Simulation summary

Within DFT-PBEsol, orthorhombic Sc₂SiO₅ [Pnma] (remark: doubtful) is found to have a hole effective mass (harmonic mean over directions) of 4.676 m₀.
rhombohedral TlScF₆ [R3̄] was studied in TASK (remark: doubtful), where its hole effective mass (harmonic mean over directions) equals 7.233 m₀.
Within r2SCAN+SOC, CdHgS2 [Pna21] is found to have a hole effective mass (harmonic mean over directions) of 0.319 m₀.
monoclinic ordered Ba₀.₅Sr₀.₅SbO₃ [Cm] was studied in DFT (LDA) (remark: doubtful), where its hole effective mass (harmonic mean over directions) equals 0.748 m₀.